monoclinic HfO2 in P21/c, C on O's site next to Ca on Hf's site, in its lowest form at each charge / DD-r2SCAN (remark: the pair may not be bound; its two charges lie on unlike sites or axes; not checked against measurements) / transition level above valence band (-1/-3) 4.21 eV / pressure coefficient of the transition level's height above the valence band (-1/-3) 20 meV/GPa / pressure coefficient of the transition level's depth below the conduction band (-1/-3) -12 meV/GPa
TiZrPb<sub>2</sub>O<sub>6</sub> in R3m, no. 160, Nb incorporated on the Pb sublattice, substitutional site 3a, coordination number 9 with O ligands, mean bond length at the site 2.77 Å / HSE06 hybrid DFT (remark: a lower state may be missing; less sure for a partly filled d or f shell; the host's gap is unsure) / transition level above valence band (+3/+2) 2.43 eV / transition level below conduction band (+3/+2) 1.48 eV
4H-SiC in P63mc, F on C's site next to a vacancy of C, on the quasi-cubic site of C and the quasi-cubic site of C, net spin 0 μB at charge +3 and 1 μB at charge +2, in a metastable form at charge +3 / DD-r2SCAN / transition level above valence band (+3/+2) 1.01 eV / transition level below conduction band (+3/+2) 2.50 eV
an extra Mo atom in amorphous Ga2O3, mean over cells' lowest sites / r2SCAN meta-GGA (remark: not checked against measurements; a learned potential made the glass; charge or spin leaves the guest in some cells) / transition level above valence band (+5/+4) 1.11 eV / transition level above valence band (+4/+3) 1.48 eV
C in Fd-3m, Fe on C's site, in its lowest form at each charge / DD-r2SCAN / transition level above valence band (0/-1) 4.12 eV / pressure coefficient of the transition level's height above the valence band (0/-1) 5 meV/GPa / pressure coefficient of the transition level's depth below the conduction band (0/-1) 0 meV/GPa
α-SnO, H incorporated on the O sublattice / DD-RSH-CAM + a hydrogenic model with r2SCAN's band mass (remark: an unsure finite-size correction; the host's gap may be too wide; this method missed its lab check) / transition level above valence band (+1/0) 0.55 eV
InP, P antisite on the In site paired with a P antisite on the In site, charge-state-specific ground-state geometry / DD-r2SCAN / transition level above valence band (0/-2) 1.29 eV / pressure coefficient of the transition level's height above the valence band (0/-2) 41 meV/GPa / pressure coefficient of the transition level's depth below the conduction band (0/-2) 47 meV/GPa
Co atom inserted into amorphous TeO<sub>2</sub>, mean over the most stable site of each cell / PBEsol on r2SCAN geometries (remark: not checked against measurements; a learned potential made the glass; charge or spin leaves the guest in some cells; this method may prefer other sites) / transition level above valence band (+2/+1) 1.42 eV / transition level above valence band (+1/0) 1.55 eV
α-Al<sub>2</sub>O<sub>3</sub>, Cl incorporated on the O sublattice paired with C incorporated on the Al sublattice, charge-state-specific ground-state geometry / r2SCAN meta-GGA (remark: not checked against measurements) / transition level above valence band (+2/+1) 3.13 eV / pressure coefficient of the transition level's height above the valence band (+2/+1) -26 meV/GPa / pressure coefficient of the transition level's depth below the conduction band (+2/+1) 75 meV/GPa
HfSiO<sub>4</sub> in I4<sub>1</sub>/amd, no. 141, Rh incorporated on the Si sublattice / DD-RSH-CAM (remark: less sure for a partly filled d or f shell) / transition level above valence band (-1/-2) 5.13 eV / transition level below conduction band (-1/-2) 3.76 eV / transition level above valence band (-2/-3) 6.88 eV / transition level below conduction band (-2/-3) 2.01 eV / transition level above valence band (-3/-4) 7.40 eV / transition level below conduction band (-3/-4) 1.49 eV
wurtzite AlN in P63mc, S on N's site next to interstitial N, in its lowest form at each charge / HSE06 hybrid DFT (remark: the pair may not be bound; not checked against measurements) / transition level above valence band (+1/0) 1.43 eV / pressure coefficient of the transition level's height above the valence band (+1/0) 5 meV/GPa / pressure coefficient of the transition level's depth below the conduction band (+1/0) 39 meV/GPa
alpha-As<sub>2</sub>Se<sub>3</sub>, Ir incorporated on the As sublattice, 4e position, CN = 3 (Se), average neighbour distance 2.43 Å / HSE06 hybrid DFT (remark: a lower state may be missing; spin-orbit coupling matters here, and is left out; less sure for a partly filled d or f shell; a charge may not be stable) / transition level above valence band (+2/+1) 0.15 eV / transition level below conduction band (+2/+1) 1.89 eV / transition level above valence band (+1/0) 0.21 eV / transition level below conduction band (+1/0) 1.83 eV / transition level above valence band (-2/-3) 1.93 eV / transition level below conduction band (-2/-3) 0.10 eV
alpha-quartz SiO<sub>2</sub>, interstitial O paired with Ge incorporated on the Si sublattice, charge-state-specific ground-state geometry / DD-r2SCAN (remark: not checked against measurements) / transition level above valence band (-1/-2) 6.18 eV / pressure coefficient of the transition level's height above the valence band (-1/-2) 135 meV/GPa / pressure coefficient of the transition level's depth below the conduction band (-1/-2) -6 meV/GPa
rhombohedral TiBaO<sub>3</sub> in R3m, no. 160, Pd in an interstitial position / G0W0@r2SCAN + r2SCAN relaxation energies (remark: a lower state may be missing; less sure for a partly filled d or f shell; a charge may not be stable; the host's gap is unsure; not converged with the cell's size; not checked against measurements) / transition level above valence band (+3/+2) 0.18 eV / transition level above valence band (+1/0) 2.93 eV
ZrHfO<sub>4</sub> in Pc, no. 7, H in an interstitial position paired with F incorporated on the O sublattice, on the O sublattice with 1 Hf and 2 Zr neighbours, average bond length 2.11 Å, total magnetization 1 μB for q = -1 and 0 μB for q = -2 / DD-r2SCAN (remark: one charge is never the lowest (negative U)) / transition level above valence band (-1/-2) 5.43 eV / transition level below conduction band (-1/-2) 0.90 eV
Zn4SeS3 in P-43m, interstitial W, an ordered alloy / G0W0@r2SCAN + r2SCAN relaxation energies (remark: a lower state may be missing; spin-orbit coupling matters here, and is left out; less sure for a partly filled d or f shell; the host's gap may be too narrow; not converged with the cell's size; not checked against measurements) / transition level above valence band (+1/0) 2.69 eV